DFT results

crystal & case & theory & remark & stacking energy relative to AcBbA BcCaB [meV per unit cell] & perpendicular distance between facing atomic planes of neighbouring layers [Å] & change in electrostatic potential from the bottom vacuum to the top vacuum [mV] \\
\hline
bilayer of α-In2Se3 (fourfold side down) on α-In2Se3 (fourfold side up) with its upper layer shifted 1/6 of the cell's long diagonal from AcBbA AbBcA stacking & at +1% biaxial strain, sites lettered from the bottom, anions in capitals, AcBbA BcCaB is at 1/3 & r2SCAN+rVV10 & not checked against measurements; a layer's own planes slip at some shifts, so it may keep its form only by symmetry & 53.89 & 3.400 & -16.0 \\